1. Ni3CoFe2 (10-10) (space group P-3m1, trigonal), 6.4 Å film: r2SCAN (remark: doubtful: it includes the strain energy of another functional's geometry) surface energy per unit area 2.39 J/m^2
2. FeCoNi3Pt3 (space group C2/m): GAM ΔE_f -0.12 eV/atom
3. YbPdPb (space group P-62m), (10-10) surface, 6.8 Å film: r2SCAN electron work function 3.33 eV
4. BiRh2Ba3O9 (space group P-3m1, trigonal), neutral O monovacancy (V_O) (next to 1 Rh), 30-atom cell, from the pure elements: optB88-vdW (remark: doubtful: it includes the strain energy of another functional's geometry) defect formation enthalpy ΔH_f 2.31 eV
5. α-arsenic telluride, Ga-for-As substitution (Ga_As) (6-fold site), 1 in 12: LAK (remark: doubtful: it includes the strain energy of another functional's geometry) substitutional energy -0.53 eV
6. SrPt2CuSi2 (space group P-3m1): r2SCAN unit-cell edge length a 4.159 Å, lattice parameter c 7.281 Å
7. zinc sulfide (space group Cm, monoclinic), Ge-for-S substitution (Ge_S) (site 4 of 5), 1 in 20: DD-RSH-CAM computed highest occupied to lowest unoccupied eigenvalue gap 0.000 eV
8. Bi2AgPd9 (space group P4/mmm, tetragonal), Zn-for-Pd substitution (Zn_Pd) (site 2 of 4), 1 in 18: r2SCAN electronic density of states near the Fermi level (within about 0.4 eV) 0.498 states/eV per atom
9. Zr3O (10-10) (space group R-3c, rhombohedral), 4.8 Å film: r2SCAN+rVV10 electronic density of states near the Fermi level (within about 0.2 eV) 0.815 states/eV per atom
10. Al3In2N5 (space group R3m, rhombohedral), neutral N monovacancy (V_N) (site 4 of 5), 40-atom cell: HSE06 computed highest occupied to lowest unoccupied eigenvalue gap 0.000 eV, maximum local spin moment 0.031 μ_B
11. EuCl2 (space group Pnma), (010) surface, 6.6 Å film: PBEsol E_vac − E_VBM 3.84 eV
12. γ-MoC (space group P-6m2), Rh substituting for Mo, 1 in 18: PBEsol substitutional energy 1.82 eV